Computed values

Task: estimate the AM05 result for Mo substituting for Cr in HfCrAs [P31m] (1 in 9) (remark: doubtful: it includes the strain energy of another functional's geometry).
Answer: energy of substitution -0.15 eV